We ran r²SCAN on Mg2IrSn2 (I41/amd) and found that its net spin moment is 0.00 μB per atom.
We ran r2SCAN+rVV10 on hexagonal La2Os2I (P6_3/mmc, No. 194) and found that its volume per atom is 28.6 A^3/atom.
We ran LAK on BeSiAsP (Pmm2) and found that its formation energy from the elements is -0.33 eV atom⁻¹.
We ran r²SCAN on tetragonal CdSiSe3 (I-42d, No. 122) and found that its volume per atom is 27.2 A^3/atom.
When NaPaO3 (R3c) is calculated with r2SCAN+rVV10, the volume per atom is 14.6 A^3/atom.
When trigonal KTlC4 (P-3m1, No. 164) is calculated with r2SCAN+rVV10, the solar-weighted absorptance of a planar surface is 61 %, the negative of the ratio of the real to the imaginary part of the permittivity at 633 nm is 0.00, the optical reflectance for 633 nm light is 36 % and the ΔR between polarizations at 633 nm is 25 points.
When trigonal LiScMgSb2 (P3m1, No. 156) is calculated with r²SCAN, the static ε_r is 25.1.
We ran optB86b-vdW on orthorhombic SiI2 (silicon diiodide) (Pnma, No. 62) and found that its calculated density is 4.21 g/cm³ and its signed distance to the hull of all other phases (positive above) is 25 meV atom⁻¹.